At the r²SCAN+D3(BJ) level, C6H13ClN2 (Cmc21) (at 2 GPa) shows a relative volume change of -10.32 %.

According to GGA-PBEsol, MnNi2In3 (P4/mmm) (at 3 GPa) has a relative volume change of -2.376 %.

At the r²SCAN level, CHfSiW (#160) (external pressure of 10 GPa) shows a relative volume change of -4.438 %.

At the r²SCAN level, Ga2Ge2NY2 (#139) (external pressure of 7.5 GPa) shows a relative volume change of -7.252 %.

At the r²SCAN level, Sr2RuS4 (I4/mmm) (at 2 GPa) shows a relative volume change of -2.571 %.

According to GGA-PBEsol, Na3Te4V (#160) (external pressure of 1.5 GPa) has a relative volume change of -6.072 %.

At the GGA-PBEsol level, Al2Co3Cu (#156) (external pressure of 4.5 GPa) shows a relative volume change of -2.604 %.

At the HSE level, Ruddlesden-Popper distrontium stannate (#139) (external pressure of 6 GPa) shows a relative volume change of -4.255 %.

According to GGA-PBEsol, Fe2Ga4Sc (#139) (external pressure of 2 GPa) has a relative volume change of -1.504 %.

At the r²SCAN level, BeMnS2 (#122) (external pressure of 1.5 GPa) shows a relative volume change of -1.852 %.

At the r²SCAN level, Al2La3O9Ti (#164) (external pressure of 6 GPa) shows a relative volume change of -2.678 %.

At the GGA-PBEsol level, ErRbS2 (#166) (external pressure of 2 GPa) shows a relative volume change of -4.020 %.

According to r²SCAN, N2Sc3Y (#194) (external pressure of 8 GPa) has a relative volume change of -7.080 %.

At the r²SCAN level, InOSc2 (#166) (external pressure of 4.5 GPa) shows a relative volume change of -3.791 %.

According to r²SCAN+D3(BJ), CS14 (#166) (external pressure of 1.5 GPa) has a relative volume change of -9.306 %.

At the r²SCAN+D3(BJ) level, ordered In0.25Ga0.75S (#160) (external pressure of 4 GPa) shows a relative volume change of -8.299 %.

According to GGA-PBEsol, rambergite (manganous sulfide) (external pressure of 2 GPa) (remark: not the ground state) has a relative volume change of -4.191 %.

At the r²SCAN+D3(BJ) level, Bi2GaS6Sb (#160) (external pressure of 6 GPa) shows a relative volume change of -10.57 %.

At the GGA-PBEsol level, CrCsTe2 (#160) (external pressure of 1 GPa) shows a relative volume change of -2.554 %.

According to r²SCAN, Au4Bi4Cu (#121) (external pressure of 2 GPa) has a relative volume change of -2.243 %.

At the GGA-PBEsol level, Co2CrGe (#123) (external pressure of 2 GPa) shows a relative volume change of -0.871 %.

According to r²SCAN+rVV10, Li2MoTe4 (#121) (external pressure of 1 GPa) has a relative volume change of -5.809 %.

At the GGA-PBEsol level, CoCr2Rh4V (#139) (external pressure of 1.5 GPa) (remark: doubtful) shows a relative volume change of -0.598 %.

According to rev-vdW-DF2, VPt2S6 (P-3m1) (at 8 GPa) has a relative volume change of -11.32 %.